DFT results

Q: What does r²SCAN give for a stack of monoclinic ZrO2(010) between TiN(001) electrodes with 5.5 more O per nm² (remark: one small model of the interface)?
A: The number of electrons gained by the electrode per unit interface area from Bader analysis is -6.19 per nm².

Task: estimate the LAK result for a stack of amorphous Al$_2$O$_3$ between Mo(110) electrodes with 6.2 extra O atoms/nm² (remark: one small model of the interface).
Answer: number of electrons gained by the electrode per unit interface area from Bader analysis -7.82 per nm²

Q: What does HSE give for a stack of monoclinic HfO2(010) between TiN(001) electrodes with 7.5 more O per nm² (remark: one small model of the interface)?
A: The number of electrons gained by the electrode per unit interface area from Bader analysis is -8.56 per nm².

Task: estimate the HSE result for an amorphous Al$_2$O$_3$ layer between Pt(111) electrodes (remark: one small model of the interface; run without spin).
Answer: number of electrons gained by the electrode per unit interface area from Bader analysis 0.95 per nm²